Computed values

K2TaNbO6 (Imm2); PET-OMAD-S (machine-learned potential) (remark: doubtful: the cell and its end members may not have kept one structure); enthalpy of mixing ΔH_mix from the Amm2 end members KNbO₃ and KTaO₃: 2.847 meV/atom